compound  symmetry  system  theory  remark  total magnetic moment per atom [μ_B/atom]
MgZrCoIn  F-43m  on the lattice of MgZrIrIn  r²SCAN  doubtful  0.03
rhombohedral TiNb2CrN4  R3m  -  HSE12s  -  0.35